[SevenNet-l3i5 (machine-learned potential)] Ir2Ni5Ga (Fmmm), (110) surface, 8.3 Å thick film: γ_surf = 2.10 J m-2
[SCAN+rVV10] Sc5AuCu4 (P4/mmm), (101) surface, 12.7 Å thick film (remark: doubtful: it includes the strain energy of another functional's geometry): γ_surf = 1.84 J m-2
[PBEsol] NbSe4 (P4/mcc), (100) surface, 11.8 Å thick film: γ_surf = 0.19 J m-2
[PBEsol] Sr3P2 (P-3m1), (10-10) surface, 17.6 Å film: γ_surf = 1.09 J m-2